1. reaction [V(H₂O)₆]³⁺ + C₂O₄²⁻ ⇌ [V(C₂O₄)(H₂O)₄]⁺ + 2 H₂O in aqueous solution, ligand, in any protonation state: oxalate: PBE0-D3(BJ)/SMD//B3LYP-D4 with no outer waters (remark: the same calculation in ωB97M-V/SMD missed its lab check; the method's mean absolute error on like measurements is 10.0 log units) log10 K_assoc at T = 25 °C 25.3
2. aqueous-phase ligand exchange [Cd(C₂H₃O₂)(H₂O)₆]⁺ + C₂H₃O₂⁻ → [Cd(C₂H₃O₂)₂(H₂O)₃] + 3 H₂O, ligand, in any protonation state: acetate: PBE0-D3(BJ)/SMD//B3LYP-D4 with no outer waters (remark: the same calculation in ωB97M-V/SMD missed its lab check; the method's mean absolute error on like measurements is 10.0 log units) log10 K_assoc at T = 25 °C 9.9
3. ligand substitution in water ([Ce(C₆H₄O₂)(H₂O)₇]⁺ + C₆H₄O₂²⁻ ⇄ [Ce(C₆H₄O₂)₂(H₂O)₄]⁻ + 3 H₂O), ligand, in any protonation state: catecholate: PBE0-D3(BJ)/SMD//B3LYP-D4 with no outer waters (remark: the same calculation in ωB97M-V/SMD missed its lab check; the method's mean absolute error on like measurements is 10.0 log units) log10 K_assoc at T = 25 °C 18.3
4. aqueous equilibrium [Zn(C2H4NO2)2(H2O)2] + C2H4NO2⁻ ⇌ [Zn(C2H4NO2)3]⁻ + 2 H2O, ligand, in any protonation state: glycinate: r2SCAN-D4/SMD//B3LYP-D4 with 12 explicit outer waters (remark: the same calculation in ωB97M-V/SMD missed its lab check; the method's mean absolute error on like measurements is 2.9 log units) log10 K_assoc at T = 25 °C 3.1
5. the aqueous equilibrium [Ce(H2O)8]³⁺ + C5H7NO4²⁻ ⇌ [Ce(C5H7NO4)(H2O)5]⁺ + 3 H2O, ligand, in any protonation state: L-glutamate: r2SCAN-D4/SMD//B3LYP-D4 with no outer waters (remark: the same calculation in ωB97M-V/SMD missed its lab check; the method's mean absolute error on like measurements is 10.1 log units; Ce's f orbital was held fixed, which can move it by several kJ/mol) log10 K_assoc at T = 25 °C 18.7
6. the aqueous equilibrium [Ti(H2O)6]³⁺ + C6H5O7³⁻ ⇌ [Ti(C6H6O7)(OH)(H2O)2] + 3 H2O, ligand, in any protonation state: citrate: ωB97M-V/C-PCM//B3LYP-D4 with no outer waters (remark: the same calculation in ωB97M-V/SMD missed its lab check) log10 K_assoc at T = 25 °C 53.6
7. reaction [HfF₄(H₂O)₄] + F⁻ ⇌ [HfF₅(H₂O)₂]⁻ + 2 H₂O in aqueous solution: ωB97M-V/SMD//B3LYP-D4 with 12 explicit outer waters plus a DLPNO-CCSD(T) correction found without them (remark: the same calculation in ωB97M-V/SMD missed its lab check; the method's mean absolute error on like measurements is 2.3 log units) log10 K_assoc at T = 25 °C 7.6
8. reaction [Ge(H₂O)₄]²⁺ + HPO₄²⁻ ⇌ [Ge(H₂PO₄)(OH)(H₂O)] + 2 H₂O in aqueous solution, ligand, in any protonation state: phosphate: ωB97M-V/SMD//B3LYP-D4 with 12 explicit outer waters (remark: this method missed its lab check; the method's mean absolute error on like measurements is 2.5 log units) log10 K_assoc at T = 25 °C 9.5, ΔG° of reaction at 25 °C -54.2 kJ/mol
9. ligand substitution in water ([Cr(C₂O₄)(H₂O)₄]⁺ + C₂O₄²⁻ ⇄ [Cr(C₂O₄)₂(H₂O)₂]⁻ + 2 H₂O), ligand, in any protonation state: oxalate: r2SCAN-D4/SMD//B3LYP-D4 with no outer waters (remark: the same calculation in ωB97M-V/SMD missed its lab check; the method's mean absolute error on like measurements is 10.1 log units; a structure keeps a stray imaginary mode) log10 K_assoc at T = 25 °C 21.2
10. formation of [Cd(C₃H₂O₄)₂(H₂O)₃]²⁻ from [Cd(C₃H₂O₄)(H₂O)₆] and C₃H₂O₄²⁻ with release of 3 H₂O in aqueous solution, ligand, in any protonation state: malonate: r2SCAN-D4/SMD//B3LYP-D4 with no outer waters (remark: the same calculation in ωB97M-V/SMD missed its lab check; the method's mean absolute error on like measurements is 10.1 log units) log10 K_assoc at T = 25 °C 9.7
11. aqueous ligand substitution [Au(C₂H₈N₂)(H₂O)₂]³⁺ + C₂H₈N₂ → [Au(C₂H₈N₂)₂]³⁺ + 2 H₂O, ligand, in any protonation state: ethylenediamine: ωB97M-V/SMD//B3LYP-D4 with no outer waters (remark: this method missed its lab check; the method's mean absolute error on like measurements is 9.3 log units) log10 K_assoc at T = 25 °C 37.6, ΔG° of reaction at 25 °C -214.6 kJ/mol
12. aqueous-phase ligand substitution step [Cu(C₆H₅N₃)(H₂O)₅]²⁺ + C₆H₅N₃ ⇄ [Cu(C₆H₅N₃)₂(H₂O)₄]²⁺ + H₂O, ligand, in any protonation state: benzotriazole: LC-ωPBE-D3(BJ)/SMD//B3LYP-D4 with no outer waters (remark: the same calculation in ωB97M-V/SMD missed its lab check; the method's mean absolute error on like measurements is 10.4 log units; a structure keeps a stray imaginary mode) log10 K_assoc at T = 25 °C 3.9
13. ligand substitution reaction [Ru(C₃H₄N₂)₂(H₂O)₄]³⁺ + C₃H₄N₂ → [Ru(C₃H₄N₂)₃(H₂O)₃]³⁺ + H₂O in water, ligand, in any protonation state: imidazole: r2SCAN-D4/SMD//B3LYP-D4 with 12 explicit outer waters (remark: the same calculation in ωB97M-V/SMD missed its lab check; the method's mean absolute error on like measurements is 2.9 log units) log10 K_assoc at T = 25 °C 8.3
14. formation of [Pb(C₂O₄)₂]²⁻ from [Pb(C₂O₄)(H₂O)₂] and C₂O₄²⁻ with release of 2 H₂O in aqueous solution, ligand, in any protonation state: oxalate: r2SCAN-D4/SMD//B3LYP-D4 with no outer waters (remark: the same calculation in ωB97M-V/SMD missed its lab check; the method's mean absolute error on like measurements is 10.1 log units) log10 K_assoc at T = 25 °C 8.5
15. formation of [Co(H₃SiO₄)₂(H₂O)₄]⁺ from [Co(H₃SiO₄)(H₂O)₅]²⁺ and H₃SiO₄⁻ with release of H₂O in aqueous solution, ligand, in any protonation state: silicate: r2SCAN-D4/SMD//B3LYP-D4 with no outer waters (remark: the same calculation in ωB97M-V/SMD missed its lab check; the method's mean absolute error on like measurements is 10.1 log units) log10 K_assoc at T = 25 °C 17.4
16. the aqueous equilibrium [Rh(H2O)6]³⁺ + NH2OH ⇌ [Rh(NH2OH)(H2O)5]³⁺ + H2O, ligand, in any protonation state: hydroxylamine: LC-ωPBE-D3(BJ)/SMD//B3LYP-D4 with no outer waters (remark: the same calculation in ωB97M-V/SMD missed its lab check; the method's mean absolute error on like measurements is 10.4 log units) log10 K_assoc at T = 25 °C 12.9